{"compound": "a free-standing (011) film of 8 cation layers cut from polar orthorhombic (Pca21) Hf0.5Zr0.5O2", "system": "polar axis c, Hf and Zr in alternate planes, with 2 × (OH⁻ added on the positive face and H⁺ added on the negative face) per 37 Å² cell", "method": "PBEsol on r²SCAN+rVV10 geometries", "remark": "not checked against measurements; sensitive to the arrangement of H", "ΔE_vac (P+ surface minus P− surface) [eV]": 0.80}